{"formula": "ordered Sn₀.₈Ge₀.₂Te", "sg": "I4, tetragonal", "case": "+2% biaxial strain parallel to (001)", "xc": "PET-OMAD-S (machine-learned potential)", "E(ε) − E(0) [meV per atom]": 8.703, "mean in-plane stress σ∥ (positive = tensile) [GPa]": 2.246}
{"formula": "Mg₆Zn₃HgS₂Te₈", "sg": "Cm, monoclinic", "case": "+2% biaxial strain parallel to (100)", "xc": "PBEsol", "E(ε) − E(0) [meV per atom]": 5.184, "mean in-plane stress σ∥ (positive = tensile) [GPa]": 1.367}
{"formula": "PdNiGe₂", "sg": "P2₁/m, monoclinic", "case": "ε_[001] = -2.4%, uniaxial", "xc": "PET-MAD-S 1.6 (machine-learned potential)", "E(ε) − E(0) [meV per atom]": 2.960, "σ_uniaxial (tensile > 0) [GPa]": -2.580}
{"formula": "BeCdZnSe₃", "sg": "Imm2, orthorhombic", "case": "uniaxial [010] strain of -3.6%, laterally clamped", "xc": "LDA", "E(ε) − E(0) [meV per atom]": 10.66, "σ_uniaxial (tensile > 0) [GPa]": -4.346}
{"formula": "CaH₂", "sg": "Fm-3m, cubic", "case": "-1% biaxial strain parallel to (001)", "xc": "r2SCAN", "E(ε) − E(0) [meV per atom]": 1.132, "mean in-plane stress σ∥ (positive = tensile) [GPa]": -1.138}
{"formula": "Zn₂Sn₂BiAsSb₂", "sg": "P1, triclinic", "case": "ε_[001] = -1.2%, uniaxial", "xc": "SevenNet-l3i5 (machine-learned potential)", "E(ε) − E(0) [meV per atom]": 0.488, "σ_uniaxial (tensile > 0) [GPa]": -0.406}
{"formula": "HfZrCo₂Zn₂", "sg": "Amm2, orthorhombic", "case": "+4.5% [010]/[100] shear strain", "xc": "PET-OMat-S (machine-learned potential)", "E(ε) − E(0) [meV per atom]": 8.737, "shear component of the stress tensor [GPa]": 4.033}
{"formula": "Rh₅Cu₂", "sg": "Immm, orthorhombic", "case": "uniaxial [001] strain of +2.4%, laterally clamped", "xc": "PET-OMAD-S (machine-learned potential)", "E(ε) − E(0) [meV per atom]": 8.985, "σ_uniaxial (tensile > 0) [GPa]": 8.755}
{"formula": "C₈H₆N₂O₂Te₄", "sg": "P-1, triclinic", "case": "+3% (010) biaxial strain, out-of-plane dimension fixed", "xc": "rVV10", "E(ε) − E(0) [meV per atom]": 2.505, "mean in-plane stress σ∥ (positive = tensile) [GPa]": 0.786}
{"formula": "FeMn3Ni3", "sg": "R3m", "case": "-0.8% uniaxial strain along [0001]", "xc": "PET-MAD-S 1.6 (machine-learned potential)", "E(ε) − E(0) [meV per atom]": 0.924, "σ_uniaxial (tensile > 0) [GPa]": -3.624}
{"formula": "In₇GaP₂As₆", "sg": "Pmm2, orthorhombic", "case": "+2% (001) biaxial strain, out-of-plane dimension fixed", "xc": "GAM", "E(ε) − E(0) [meV per atom]": 6.773, "mean in-plane stress σ∥ (positive = tensile) [GPa]": 1.840}
{"formula": "FePd6Sb", "sg": "P4/mmm", "case": "+3% biaxial strain in the (001) plane", "xc": "SevenNet-0 (machine-learned potential)", "E(ε) − E(0) [meV per atom]": 9.033, "mean in-plane stress σ∥ (positive = tensile) [GPa]": 2.567}
{"formula": "ordered Mo₀.₇₅W₀.₂₅O₃", "sg": "Cm, monoclinic", "case": "+2% biaxial strain parallel to (001)", "xc": "rev-vdW-DF2", "E(ε) − E(0) [meV per atom]": 7.357, "mean in-plane stress σ∥ (positive = tensile) [GPa]": 4.574}
{"formula": "In₄Ga₂P₅As", "sg": "P3m1, trigonal", "case": "ε_[1-100] = +3%, uniaxial", "xc": "PBEsol", "E(ε) − E(0) [meV per atom]": 6.029, "σ_uniaxial (tensile > 0) [GPa]": 2.714}
{"formula": "ZnV₂Se₄", "sg": "C2/m, monoclinic", "case": "+1.5% biaxial strain parallel to (001)", "xc": "PET-OMAD-S (machine-learned potential)", "E(ε) − E(0) [meV per atom]": 3.439, "mean in-plane stress σ∥ (positive = tensile) [GPa]": 2.015}
{"formula": "Pb2Se3", "sg": "R-3c", "case": "+1% biaxial strain in the (0001) plane, other dimensions held", "xc": "GFN1-xTB (tight binding)", "E(ε) − E(0) [meV per atom]": 2.688, "mean in-plane stress σ∥ (positive = tensile) [GPa]": 1.294}